HSE06 ΔSCF on r²SCAN+rVV10 geometries gives a C atom (in C2H6Ga; bonded to 3 H and Ga; one of 2 alike) of reacted GaMe3 (split into C2H6Ga (on O) and C2H6 (with CH3 from the slab, with no bond to the surface)) on SiO2(101) (α-cristobalite, 4.9 OCH3 nm⁻²) (surface coverage 0.61 nm⁻²) (remark: not checked against measurements; other products may be lower) a core-level C 1s binding-energy shift (relative to C bonded to 3 H and Ga in gaseous GaMe3) of -1.32 eV.
r²SCAN ΔSCF on r²SCAN+rVV10 geometries gives a C atom (in C3CoNO4; bonded to O, and to O and Ir of the surface) of reacted Co(CO)3(NO) (split into C2CoNO3 (on Ir) and CO (on Ir and O)) on Ir(111), with a quarter layer of O in fcc hollows (2×2) (coverage 0.98 per nm²) (remark: not checked against measurements; other products may be lower) a core-level C 1s binding-energy shift (relative to C bonded to O and Co in gaseous Co(CO)3(NO), after adding the adsorbate-free surface's work function) of -1.61 eV, an initial-state part of the C 1s shift (relative to C bonded to O and Co in gaseous Co(CO)3(NO), after adding the adsorbate-free surface's work function) of 1.29 eV and a final-state (screening) part of the C 1s shift (relative to C bonded to O and Co in gaseous Co(CO)3(NO), after adding the adsorbate-free surface's work function) of -2.90 eV.
PBEsol ΔSCF on r²SCAN+rVV10 geometries predicts that a C atom (bonded to 2 H, N and C; one of 4 alike) of intact adsorbed SiH2(NEt2)2 on bare MgO(100) (coverage 0.57 per nm²) (remark: not checked against measurements) has a core-level C 1s binding-energy shift (relative to C bonded to 2 H, N and C in gaseous SiH2(NEt2)2) of -1.23 eV.
PBEsol ΔSCF on r²SCAN+rVV10 geometries gives a C atom (bonded to 3 H and Al, and to Al of the surface; one of 2 alike) of intact adsorbed AlMe3 on (0001)-oriented AlN with three-quarters of a monolayer of fluorine atoms, referenced to the topmost aluminum layer (surface coverage 1.00 nm⁻²) (remark: not checked against measurements; the slab has an unscreened polarization field; a bond of the surface opens) a core-level C 1s binding-energy shift (relative to C bonded to 3 H and Al in gaseous AlMe3) of 0.61 eV.
r²SCAN ΔSCF predicts that a nearest-neighbor Re_Mo–C_S pair in 2H-MoS2 in P63/mmc, No. 194 (2H polytype, at the measured lattice, charge -1, atom: C with 1 Re at 1.97 Å and 2 Mo at 2.05 Å, part of the defect) (remark: such values missed their lab check) has a core-level C 1s binding-energy shift (relative to C on S's site at charge -2) of 0.70 eV, an initial-state part of the C 1s shift (relative to C on S's site at charge -2) of 0.67 eV and a final-state (screening) part of the C 1s shift (relative to C on S's site at charge -2) of 0.03 eV.
HSE06 ΔSCF on r²SCAN geometries predicts that the point defect Tc_C in cubic diamond (C) (charge -1, atom: C with 3 C at 1.50 Å and 1 Tc at 1.82 Å, 1.8 Å from the defect) (remark: such values missed their lab check; one k-point can split like atoms by about 0.3 eV) has a core-level C 1s binding-energy shift (relative to the perfect crystal) of -2.91 eV.
PBEsol ΔSCF on r²SCAN+rVV10 geometries predicts that a C atom (in C3H7O; bonded to 3 H and C; C-C 1.51 Å) of reacted iPrOH (split into C3H7O (on Si) and H (on N)) on pristine (0001) facet of β-phase Si3N4 (surface coverage 0.67 nm⁻²) (remark: not checked against measurements; the surface is metastable, as it has a lower form; other products may be lower) has a core-level C 1s binding-energy shift (relative to C bonded to 3 H and C in gaseous iPrOH, a mean over 2 such atoms) of -1.19 eV.
PBEsol ΔSCF on r²SCAN+rVV10 geometries predicts that a C atom (in CH3; bonded to 3 H, and to Si of the surface) of reacted InMe3 (split into C2H6BrIn (with Br from the slab, with no bond to the surface) and CH3 (on Si)) on Si(100)-(2×1), with one Br on each dimer atom (coverage 0.85 per nm²) (remark: not checked against measurements; other products may be lower) has a core-level C 1s binding-energy shift (relative to C bonded to 3 H and In in gaseous InMe3) of -0.96 eV.
r²SCAN ΔSCF on r²SCAN+rVV10 geometries predicts that a C atom (bonded to 3 H and C; one of 2 alike) of intact adsorbed ZnEt2 on pristine am-Al2O3 surface (surface coverage 0.90 nm⁻²) (remark: not checked against measurements; one small patch, and a learned potential made the glass; at best metastable, as a reacted form is lower; a bond of the surface opens) has a core-level C 1s binding-energy shift (relative to C bonded to 3 H and C in gaseous ZnEt2) of -0.65 eV, an initial-state part of the C 1s shift (relative to C bonded to 3 H and C in gaseous ZnEt2) of 0.45 eV and a final-state (screening) part of the C 1s shift (relative to C bonded to 3 H and C in gaseous ZnEt2) of -1.10 eV.
PBEsol ΔSCF on r²SCAN+rVV10 geometries predicts that a C atom (bonded to 3 F and C; C-F 1.33 to 1.37 Å, C-C 1.53 Å) of intact adsorbed hexafluoroacetylacetone (enol) on hydroxylated monoclinic HfO2(001), with 7.6 bridging OH per nm² (coverage 0.95 per nm²) (remark: not checked against measurements; at best metastable, as a reacted form is lower) has a core-level C 1s binding-energy shift (relative to C bonded to 3 F and C in gaseous Hhfac, 1.34, 1.34, 1.34 and 1.52 Å from its heavy neighbours) of -1.87 eV.
r²SCAN ΔSCF on r²SCAN+rVV10 geometries predicts that a C atom (bonded to 3 H and Al) of intact adsorbed AlMe2(OiPr) on bare W(110) (coverage 0.88 per nm²) (remark: not checked against measurements; at best metastable, as a reacted form is lower) has a core-level C 1s binding-energy shift (relative to C bonded to 3 H and Al in gaseous AlMe2(OiPr), after adding the adsorbate-free surface's work function) of -1.27 eV, an initial-state part of the C 1s shift (relative to C bonded to 3 H and Al in gaseous AlMe2(OiPr), after adding the adsorbate-free surface's work function) of 0.73 eV and a final-state (screening) part of the C 1s shift (relative to C bonded to 3 H and Al in gaseous AlMe2(OiPr), after adding the adsorbate-free surface's work function) of -2.00 eV.
HSE06 ΔSCF on r²SCAN+rVV10 geometries gives a C atom (in C5HF6O2; bonded to 3 F and C; C-F 1.34 to 1.35 Å, C-C 1.56 Å) of reacted hexafluoroacetylacetone (enol) (split into C5HF6O2 (on Ga and N) and H (on N)) on clean GaN(10-10) surface (surface coverage 1.01 nm⁻²) (remark: not checked against measurements; other products may be lower) a core-level C 1s binding-energy shift (relative to C bonded to 3 F and C in gaseous Hhfac, 1.32, 1.34, 1.35 and 1.54 Å from its heavy neighbours) of -2.34 eV.